Mo(110), with half a layer of O in threefold hollows (2×1), C atom (bonded to H, 2 C and Hf; one of 5 alike) of intact adsorbed HfCp(NMe2)3, coverage 0.89 per nm²; r²SCAN ΔSCF on r²SCAN+rVV10 geometries (remark: not checked against measurements; at best metastable, as a reacted form is lower; the hole is probably overscreened in this small cell; a charge-transfer final state, so the main line may lie higher); core-level C 1s binding-energy shift (relative to C bonded to H, 2 C and Hf in gaseous HfCp(NMe2)3, after adding the adsorbate-free surface's work function) 0.18 eV; final-state (screening) part of the C 1s shift (relative to C bonded to H, 2 C and Hf in gaseous HfCp(NMe2)3, after adding the adsorbate-free surface's work function) -1.29 eV